Calculated properties

Compound & Symmetry & Functional & Remark & Energy of mixing from Hf2VRe3 and Zr2VRe3 in the P63/mmc structure [meV/atom] \\
\hline
trigonal HfRe$_{6}$V$_{2}$Zr$_{3}$ & P3m1 & TPSS & doubtful: it includes the strain energy of another functional's geometry & 0.137 \\